Calculated properties

At the r2SCANh level, monoclinic CuMg23Cd7GaO32 (Cm) shows an atomic volume of 12.6 Å³ per atom.